First-principles data

bare Ru(0001) versus methylated amorphous SiO2 (SiOCH model) with 2.8 Si-CH3 per nm² and 1.4 OH per nm², initial uptake of bis(cyclopentadienyl)ruthenium after the inhibitor trimethoxy(propyl)silane (100 Pa; a layer with a one-molecule gap in each cell wherever it stays), 10 Pa precursor partial pressure
functional: transition-state theory on r2SCAN+rVV10 (no better than guessing on published processes)
remark: this method missed its lab check on sticking probabilities; first steps on ideal surfaces, not a film's selectivity; one patch of a glass that a learned potential made; the slab may have a lower form; this approach missed its lab check on selectivity; uptake on Ru(0001) is rough; uptake on SiOCH may be too low
log10 of the uptake rate on Ru(0001) over that on SiOCH (150 °C): 23.7
log10 of the uptake rate on Ru(0001) over that on SiOCH (250 °C): 18.7
log10 of the uptake rate on Ru(0001) over that on SiOCH (350 °C): 15.0